First-principles data

Cs2NaLuAt6 in Fm-3m, No. 225 by r2SCAN+rVV10 => occupation n_6p per At atom 5.5, occupied At 6p band centre relative to the VBM -1.36 eV
Au2GaTa2Se4 in P3m1, No. 156 by r2SCAN+rVV10 => occupation n_5d per Ta atom 3.9, occupation n_4p per Se atom 4.4, occupied Se 4p band centre relative to E_F -3.43 eV